First-principles data

Crystal	Method	Remark	Result
rock-salt TiN Σ17 (530)[001] symmetric tilt grain boundary	r²SCAN	not checked against measurements	work of separation to the crystal's plain, relaxed faces 2.73 J/m²; work of cleaving the perfect crystal on the boundary's planes 4.90 J/m²
the Σ33 (714)[11-2] symmetric tilt grain boundary in bcc Ta	r²SCAN	not checked against measurements; may depend on the cell's size	work of separation to the crystal's plain, relaxed faces 4.17 J/m²